Computed values

[HSE06] alpha-aluminum(III) oxide, H in an interstitial position paired with Ge replacing Al (H_{i}–Ge_{Al}), charge +1, spin 1/2, about C1 symmetry, nucleus: Al with 6 O at 1.83 to 1.99 Å, 3.45 Å from the atom with the most spin (remark: this charge is never the stable one; the isotropic part lacks core polarization): principal ²⁷Al hyperfine coupling of smallest magnitude = 10.8 MHz, principal ²⁷Al hyperfine coupling of second-largest magnitude = 10.9 MHz, aluminum-27 A-tensor principal value with the largest magnitude = 14.9 MHz
[HSE06] wurtzite aluminium nitride (No. 186), C replacing Al (C_{Al}), charge +2, spin 1/2, about Cs symmetry, nucleus: Al with 4 N at 1.88 to 1.90 Å, 3.37 Å from the atom with the most spin (remark: the isotropic part lacks core polarization): principal ²⁷Al hyperfine coupling of smallest magnitude = 0.19 MHz, principal ²⁷Al hyperfine coupling of second-largest magnitude = 0.28 MHz, aluminum-27 A-tensor principal value with the largest magnitude = 2.01 MHz